DFT results

[r2SCAN+SOC] hexagonal tantalum disilicide, (11-20) surface, t_film = 3.2 Å (remark: doubtful: it includes the strain energy of another functional's geometry): surface energy = 2.11 J/m2
[HSE06] Al3Pt4La2Si [#115], neutral Pt self-interstitial (Pt_i), 30-atom supercell, referenced to the pure elements (remark: doubtful: it includes the strain energy of another functional's geometry): formation energy = 0.45 eV
[r2SCAN+rVV10] TiSi2C3 [#156], (11-20) surface, t_film = 4.7 Å: work function = 4.60 eV
[HSE06] RuCrNb2N2 [#99], (110) surface, t_film = 6.4 Å: work function = 3.74 eV
[r2SCAN] Ga2CuAsTe2 [#119]: formation energy = -0.36 eV/atom
[HSE06] Sr2NF (strontium nitride fluoride) [#227], (001) surface, t_film = 7.9 Å: ionization energy = 2.91 eV
[HSE06] MnCrVTi [#99], (110) surface, t_film = 8.2 Å (remark: doubtful: a missing or small moment may come from starting with too little spin, or none): density of states within about 0.2 eV of the Fermi level = 0.773 states/eV per atom
[r2SCAN] Cu2PtY3Cd2Mg [#38]: reflectance at 589 nm = 58.24 %, refractive index at 589 nm = 2.049, extinction coefficient at 589 nm = 3.214, refractive index at 193 nm = 1.176, extinction coefficient at 193 nm = 1.701